Computed values

LAK on r2SCAN geometries run on amorphous gallium zinc oxide with an atomic Ga:Zn ratio of 1:1, O atom (neighbours Ga at 1.93 Å (which has 5 O), Ga at 1.95 Å (4 O), Zn at 2.01 Å (4 O), Zn at 2.22 Å (4 O); 2.64 Å from the defect) at an O vacancy (charge 0; the missing O was bonded to 1 Ga and 3 Zn; nearest metals Zn at 1.4 Å, Zn at 1.8 Å, Zn at 2.1 Å, Ga at 2.2 Å and Ga at 3.5 Å) (remark: such values missed their lab check; a learned potential made the glass) finished: quadrupole coupling C_Q of ¹⁷O = -2.31 MHz, field-gradient asymmetry η = 0.68
HSE06 on r2SCAN geometries run on amorphous Ga2O3 (a-Ga2O3), O atom (bonded to 3 Ga; to 2 Ga without the defect; 2.47 Å from the defect) at interstitial H (charge -1; as H on metal; nearest metals Ga at 1.7 Å, Ga at 1.8 Å, Ga at 2.6 Å, Ga at 2.9 Å and Ga at 3.2 Å) (remark: such values missed their lab check; a learned potential made the glass; usually not the lowest form at this charge; the sign means little, as η is near 1) finished: quadrupole coupling C_Q of ¹⁷O = -5.04 MHz
r2SCAN with semicore states run on amorphous indium gallium oxide with an atomic In:Ga ratio of 2:1, O atom (bonded to 3 In and 1 Ga at 1.88 to 2.55 Å), defect-free quenched configuration #7 (remark: such values missed their lab check; a learned potential made the glass) finished: quadrupole coupling C_Q of ¹⁷O = -2.80 MHz
r2SCAN run on amorphous indium zinc oxide with an atomic In:Zn ratio of 1:1, O atom (bonded to 2 In and 2 Zn; 2.82 Å from the defect) at interstitial H (charge -1; as H on metal; nearest metals Zn at 1.7 Å, Zn at 1.8 Å, Zn at 2.8 Å, Zn at 3.1 Å and In at 3.5 Å) (remark: such values missed their lab check; a learned potential made the glass; usually not the lowest form at this charge) finished: quadrupole coupling C_Q of ¹⁷O = 2.90 MHz, field-gradient asymmetry η = 0.28
HSE06 on r2SCAN geometries run on amorphous In-Ga oxide (In:Ga = 1:5), O atom (bonded to 1 In and 2 Ga; 2.77 Å from the defect) at interstitial H (charge -1; as H on metal; nearest metals Ga at 1.6 Å, Ga at 2.9 Å, In at 3.4 Å, In at 3.4 Å and Ga at 3.5 Å) (remark: such values missed their lab check; a learned potential made the glass; usually not the lowest form at this charge) finished: quadrupole coupling C_Q of ¹⁷O = 5.34 MHz
r2SCAN run on amorphous In2O3 (a-In2O3), O atom (bonded to 4 In; 2.75 Å from the defect) at interstitial H (charge -1; as a hydroxyl; nearest metals In at 2.3 Å, In at 2.6 Å, In at 2.7 Å, In at 2.9 Å and In at 3.0 Å) (remark: such values missed their lab check; a learned potential made the glass; metals trap two of the electrons, and in HSE06 such forms are almost never as stable as charge +1; includes a lasting rearrangement of the glass) finished: quadrupole coupling C_Q of ¹⁷O = -2.04 MHz, field-gradient asymmetry η = 0.57
LAK on r2SCAN geometries run on amorphous gallium zinc oxide with an atomic Ga:Zn ratio of 1:2, O atom (bonded to 1 Ga and 2 Zn; 3.11 Å from the defect) at an O vacancy (charge 0; the missing O was bonded to 1 Ga and 2 Zn; nearest metals Zn at 1.6 Å, Zn at 1.6 Å, Ga at 1.6 Å, Zn at 3.3 Å and Zn at 3.4 Å) (remark: such values missed their lab check; a learned potential made the glass; the sign means little, as η is near 1) finished: quadrupole coupling C_Q of ¹⁷O = -3.50 MHz
r2SCAN run on amorphous In-Ga-Zn oxide (In:Ga:Zn = 3:1:1), O atom (bonded to 3 In and 1 Zn; 2.99 Å from the defect) at interstitial H (charge -1; as a hydroxyl; nearest metals Zn at 2.4 Å, Zn at 2.7 Å, In at 2.7 Å, In at 2.9 Å and In at 2.9 Å) (remark: such values missed their lab check; a learned potential made the glass; metals trap two of the electrons, and in HSE06 such forms are almost never as stable as charge +1; includes a lasting rearrangement of the glass) finished: quadrupole coupling C_Q of ¹⁷O = 2.39 MHz, field-gradient asymmetry η = 0.85